{"compound": "polar orthorhombic (Pca21) Hf0.5Zr0.5O2 with Sc on 6.25% of the cation sites and Ta on 6.25% of the cation sites", "system": "stress-free, one quasi-random Hf14Zr14Sc2Ta2O64 cell", "method": "GGA-PBEsol", "remark": "not checked against measurements", "Hill bulk modulus [GPa]": 210, "Hill shear modulus [GPa]": 107}
{"compound": "niobium carbide (NbC)", "space_group": "Fm-3m", "system": "vacancy-assisted copper migration, Nb-site substitutional–vacancy pair, vacancy also on the Nb site", "method": "RPBE on r2SCAN geometries", "remark": "the same calculation in r2SCAN missed its lab check; the ideal crystal is unstable in this method", "activation energy of diffusion at a fixed vacancy concentration [eV]": 3.74}
{"compound": "O vacancy near an interface of the HfO₂/SiO₂/Si(001) stack", "system": "1.1 Å into the amorphous HfO2 from interface 2, the first interface of SiO2 with HfO2, total charge 0, reaction: the O vacancy + H2 → 2 H on its cations", "method": "r2SCAN+rVV10", "remark": "one path at one site in one model; the start was held apart, and is no minimum; the H2 is bound to the site; not checked against measurements", "energy of the initial state relative to the neutral site alone and H2 in the gas [eV]": 0.63}
{"compound": "Ru(0001), with a quarter layer of O in hcp hollows (2×2)", "system": "Cl atom (bonded to Al, and to Ru of the surface) of intact adsorbed AlCl3, coverage 0.99 per nm²", "method": "PBEsol ΔSCF on r2SCAN+rVV10 geometries", "remark": "its lab check passed, but had no case like this", "core-level Cl 2p3/2 binding energy (from the Fermi level, calibrated to one measured line) [eV]": 198.80}
{"compound": "Mo(321) (stepped surface) with Br on one top-plane Mo site", "system": "optimized geometry has Br off its nominal site", "method": "r2SCAN+rVV10 on rescaled rev-vdW-DF2 geometries", "remark": "the same calculation in rev-vdW-DF2 missed its lab check on pure metals", "substitution energy (Br taken from gaseous HBr minus ½ H2, Mo returned to solid Mo) [eV]": -2.43, "segregation energy (from the like site 4.0 Å deep, negative if this site is favored) [eV]": -6.44}
{"compound": "amorphous SiO2 with 4.1 OH per nm²", "system": "RuO4 adsorbed, 1.45 nm² cell", "method": "transition-state theory on rev-vdW-DF2//r2SCAN+rVV10", "remark": "not checked against measurements; one patch of a glass that a learned potential made; the slab has a lower form", "Arrhenius activation energy of molecular desorption (250 °C) [eV]": 0.38, "log10 of the rate constant of molecular desorption in s⁻¹ (150 °C)": 10.6, "log10 of the rate constant of molecular desorption in s⁻¹ (250 °C)": 11.5, "log10 of the rate constant of molecular desorption in s⁻¹ (350 °C)": 12.1, "log10 of the rate constant of molecular desorption in s⁻¹ (450 °C)": 12.5}
{"compound": "ZrO₂:Gd,F (P21/c monoclinic) with 3.12% cation-site Gd and 1.56% anion-site F", "system": "no applied stress, one SQS realization with cell contents Zr₃₁GdO₆₃F", "method": "r²SCAN", "remark": "not checked against measurements", "shortest edge of the pseudocubic cell [Å]": 5.169, "middle edge of the pseudocubic cell [Å]": 5.233, "longest edge of the pseudocubic cell [Å]": 5.343}
{"compound": "zircon-type hafnium silicate", "system": "(Hᵢ–V_O) defect complex, charge -3, C1 symmetry, local vibrational mode: the highest of 2, mainly a stretch of Hf-H", "method": "r²SCAN", "harmonic wavenumber [cm-1]": 1700, "harmonic wavenumber (D in place of the defect's H) [cm-1]": 1211}
{"compound": "Ru2Al3", "space_group": "I4/mmm", "method": "r²SCAN", "remark": "not checked against measurements", "share of the projected density of states at the Fermi level (Al s orbitals) [%]": 4, "share of the projected density of states at the Fermi level (Al p orbitals) [%]": 36, "share of the projected density of states at the Fermi level (Al d orbitals) [%]": 1, "share of the projected density of states at the Fermi level (Ru s orbitals) [%]": 2, "share of the projected density of states at the Fermi level (Ru p orbitals) [%]": 4, "share of the projected density of states at the Fermi level (Ru d orbitals) [%]": 52}
{"compound": "gas-phase electron-impact dissociative ionization e + SiH(NCO) → Si(NCO)⁺ + H + 2e", "method": "ωB97M-V//ωB97X-D3(BJ)", "remark": "not checked against measurements", "thermochemical threshold energy at 0 K [eV]": 9.86}
{"compound": "interstitial H in amorphous Ga2O3", "system": "180-atom sample no. 5, Fermi level at the conduction band minimum, against ½H2", "method": "HSE06 (relaxed in HSE06)", "remark": "a learned potential made the glass; not checked against measurements; includes a lasting rearrangement of the glass", "formation energy at the most stable site (charge -1, as a hydroxyl beside two trapped electrons) [eV]": -0.63}
{"compound": "zinc blende Al0.67Sc0.33N with Zn on 6.25% of the cation sites and compensating vacancies on 2.08% of the N sites", "system": "stress-free, one quasi-random Al29Sc16Zn3N47 cell", "method": "HSE06 on r2SCAN+rVV10 geometries", "remark": "not checked against measurements", "energy relative to the wurtzite phase [meV per formula unit]": 119.5}
{"compound": "the second transition state in the aqueous cleavage of the Si-O bond of Si(OH)3-OAl(OH)3⁻ (a cluster model of a silicate of Al) by H3PO4", "system": "3 further explicit waters, etchant at 1 mol/L, associative path; at this point: H transfer", "method": "B3LYP-D4/C-PCM", "Si-O distance (bond to the leaving group) [Å]": 1.692, "magnitude of the imaginary frequency [cm-1]": 664}
{"compound": "amorphous InGaZnO4 of low density (5.53 g/cm³)", "system": "O atom (bonded to 2 Ga and 1 Zn at 1.83 to 2.02 Å), defect-free, quenched sample 3", "method": "r²SCAN", "remark": "such values missed their lab check; a learned potential made the glass", "quadrupole coupling C_Q of ¹⁷O [MHz]": 3.72, "field-gradient asymmetry η": 0.70}
{"compound": "H-covered Si(001)-2×1, strained by −3.0% in its plane", "system": "reaction Sn (second layer) + Si (top layer) → Sn (top layer) + Si (second layer) (direct exchange between the top two layers; the two bonded atoms swap places directly, with no adatom or vacancy to help), 2.22 nm² cell", "method": "rev-vdW-DF2//r2SCAN+rVV10", "remark": "not checked against measurements", "activation barrier [eV]": 2.12, "reverse barrier [eV]": 2.21}
{"compound": "reaction RhCp(CO)2(g) + 17/14 Al(CH3)3(g) + 1/2 H2(g) → RhAl(s) + 3/14 Al(CH3)2Cp(g) + CpH(g) + 2 CO(g) + 15/7 CH4(g)", "method": "ωB97M(2) with measured sublimation enthalpies and rev-vdW-DF2's formation energy of the solid", "remark": "the same calculation in ωB97M-V missed its lab check", "reaction enthalpy at 298 K [eV]": -1.85}